Simulation summary

- a-HfO2 with an OH site density of 6.7 sites/nm², reaction [C4H10O3P]H* + Hf(NMe2)4 → [C4H10O3P]Hf(NMe2)3* + HNMe2 (Hf(NMe2)4 = tetrakis(dimethylamido)hafnium) at a full inhibitor layer of butylphosphonic acid (bound by BuPO3H2 + OH* → PC4H10O3* + H2O; 3.3 per nm²), 1.19 nm² surface unit cell, gas-phase pressure of 10 Pa: transition-state theory on optB88-vdW//r2SCAN+rVV10 (remark: not checked against measurements; from a constrained structure, not a true saddle; one patch of a glass that a learned potential made; the top may be a constrained point on the way into the layer; with estimated vibrations) Arrhenius activation energy of the reaction from the adsorbed state (250 °C) 0.40 eV, log10 of the rate constant of the reaction from the adsorbed state in s⁻¹ (250 °C) 3.7, log10 of the reverse rate constant in s⁻¹ (250 °C) 5.8, log10 of the reaction probability per collision (250 °C) -6.4
- reaction CpH* → (Cp)* + H* on Rh(111) precovered with 7.9 CO per nm², periodic surface cell of 1.01 square nanometres: RPBE//rev-vdW-DF2 (remark: any barrier to entering the layer is left out) energy of the transition state relative to the gas-phase reactant 0.79 eV
- amorphous InGaZnO4, In atom (bonded to 6 O at 2.08 to 2.45 Å), defect-free, quenched sample 7: LAK on r2SCAN geometries (remark: such values missed their lab check, which had only other elements; a learned potential made the glass) quadrupole coupling C_Q of ¹¹⁵In 309 MHz
- As-site-doped GaAs (F-43m) with 8.1×10²⁰ Se atoms per cm³ (3.7% of that sublattice), regularly spaced neutral dopants, constrained to the pristine r2SCAN cell, no SO coupling: TASK on r2SCAN geometries (remark: the same calculation in HSE06 missed its lab check) calculated change in the band gap (undoped host with as many electrons in jellium) -0.015 eV
- Si(CH3)(OH)(a) → SiCH3(a) + OH(a) on the molybdenum (110) surface: r2SCAN+rVV10//rev-vdW-DF2 (remark: not checked against measurements) reaction energy (each species adsorbed separately) -0.80 eV
- gaseous SiCl2Br, name: bromodichlorosilyl radical: ωB97X-D3(BJ) zero-point energy 0.129 eV
- fluorine-terminated (0001) surface of α-quartz SiO2 (9.7 F atoms per nm²), etch step (*O)2SiF2 + CF2(g) → (*O)SiF2-CF2-*O (CF2 inserting into the Si-O back bond), lateral cell size: 1.44 nm²: r2SCAN+rVV10 Si-C distance at the transition state (a bond that the reaction forms) 1.88 Å, O-C distance at the transition state (a bond that the reaction forms) 1.65 Å, Si-O distance at the transition state (a bond that the reaction breaks) 1.89 Å, lower bound on the transition state's imaginary frequency 231 cm-1
- Si (Fd-3m), in shear on (111) along [-1-12], other stresses relaxed: r2SCAN (remark: past the first instability in r2SCAN) lowest phonon frequency (over a small supercell's wavevectors without the translations, negative if imaginary, at 24.5% shear strain) 2.83 THz
- monoclinic (P21/c) Hf0.5Zr0.5O2 with Ti on 6.25% of the cation sites, clamped to the polar phase's (001) plane at -3% biaxial strain, in its own lowest orientation, one quasi-random Hf15Zr15Ti2O64 cell: r2SCAN (remark: not checked against measurements) shortest edge of the pseudocubic cell 4.880 Å, middle edge of the pseudocubic cell 5.107 Å, longest edge of the pseudocubic cell 5.407 Å
- Al at the Σ19(331)[1-10] STGB in fcc Cu, areal solute density 1/1.11 nm⁻²: r2SCAN (remark: not checked against measurements) free-surface segregation energy from a substitutional site in bulk Cu (negative if bound) (solute at its most stable site on either fracture surface) -0.16 eV
- MgO, Mg-site Cu (CuMg), in the q = -1 charge state: r2SCAN on-site force constant of Cu (in any direction) 3.9 eV/Å²
- fluorinated wurtzite ZnO (10-10) surface with an F coverage of 11.9 nm⁻², reaction Zn* + F* + Zn(C2H5)2(g) → Zn(C2H5)* + ZnF(C2H5)(g) at a top Zn atom (originally bonded to 4 F and 1 O), in-plane supercell area: 1.34 nm2: RPBE//r2SCAN+rVV10 (remark: not checked against measurements; the surface is metastable, as it has a lower form) reaction energy of the ligand's uptake 0.47 eV